C on O's site with added H near the interface of amorphous HfO2 on amorphous InGaZn4O7, 3.7 Å into the amorphous InGaZn4O7 from interface 1 by HISS (remark: one site in one model; one charge is only metastable; the passivant doesn't stay bonded at the defect; includes a wider rearrangement of the stack; an unsure charge correction; the same calculation in HSE06 missed its lab check) => transition level above valence band of amorphous InGaZn4O7 (+5/+4) 5.82 eV
interstitial Ga near the interface of amorphous Al2O3 on amorphous InGaZn4O7, 4.6 Å into the amorphous Al2O3 from interface 2, bonded to 4 O at charge +3, bonded to 1 O at charge +1 by HISS (remark: one site in one model; a metastable level in HSE06; the same calculation in HSE06 missed its lab check) => transition level above valence band of amorphous InGaZn4O7 (+2/+1) 3.00 eV